Computed values

Formula & Symmetry & System & Theory & Result \\
\hline
B1 C3 Sc4 Ta2 & P1, No. 1 & - & HSE06 & volume 14.9 Å³/atom \\
Ga1 Ni8 Pt2(001) surface & C2/m, No. 12 & 10.9-Å-thick slab & r²SCAN & surface energy 2.44 J/m2 \\